Computed values

At the HISS level, PbSr<sub>3</sub>H<sub>2</sub> (space group Cmcm) (in the Ca<sub>3</sub>PbH<sub>2</sub> lattice) shows a bulk modulus K of 59 GPa. At the PET-OMat-S (machine-learned potential) level, NbTiN (space group P4/nmm) shows a bulk modulus K of 214 GPa. According to DFT-PBEsol, ZrLaN<sub>2</sub> (space group P4/mmm) has a bulk modulus K of 184 GPa. At the PET-OMat-S (machine-learned potential) level, In<sub>3</sub>NiAg<sub>4</sub> (space group P2/m) shows a bulk modulus K of 73 GPa.